DFT results

With PBE+U, we obtain for NaCoMo<sub>2</sub>O<sub>8</sub> (sodium cobalt molybdenum oxide) (P-1) a net spin moment of 0.00 μB per atom.

Calculations on LiAlMn<sub>4</sub>Se<sub>8</sub> (lithium aluminum manganese selenide) (F-43m) with r2SCAN meta-GGA (remark: not the ground state) yield a net spin moment of 1.14 μB per atom.

With DFT (PBE), we obtain for MnCl<sub>2</sub> (manganese chloride) (C2/m) a net spin moment of 0.00 μB per atom.

With PBE+D3(BJ), we obtain for AlAs<sub>2</sub>I<sub>2</sub>V (Amm2) (under uniaxial strain of +3% in the [100] direction) a net spin moment of 0.00 μB per atom.

With DFT (PBE), we obtain for RbFeTe2 (C2/c) (+1.5% biaxial strain in the (100) plane, other dimensions held) a net spin moment of 0.00 μB per atom.

Calculations on Fe<sub>3</sub>Si (iron silicide) (Fm-3m) (at the lattice parameters of Fe<sub>3</sub>Al) with DFT (PBEsol) yield a net spin moment of 1.29 μB per atom. As measured, unstrained Fe3Si (D0_3, Fm-3m) has a saturation moment per atom of 1.15 μB (polycrystal, 300 K, MPMS magnetometry).

With r2SCAN meta-GGA, we obtain for Ba2CrP2O9 (P21/m) a net spin moment of 0.14 μB per atom.

With DFT (PBE), we obtain for the Fe-Pt-Ni compound FePtNi<sub>6</sub> (P4/mmm) a net spin moment of 0.87 μB per atom.

Calculations on Fe2Pt3Ni3 (P4mm) (+2% uniaxial strain along [001], other dimensions held) with DFT (PBEsol) yield a net spin moment of 1.17 μB per atom.

Calculations on layered perovskite F<sub>4</sub>K<sub>2</sub>Mn with AM05 yield a net spin moment of 0.71 μB per atom.

Calculations on FeSe (P63/mmc) (+0.75% uniaxial strain along [1-100]) with DFT-LDA yield a net spin moment of 0.80 μB per atom.

With PBE+U, we obtain for Cs2In2Mn2O7 (P-31m) a net spin moment of 0.61 μB per atom.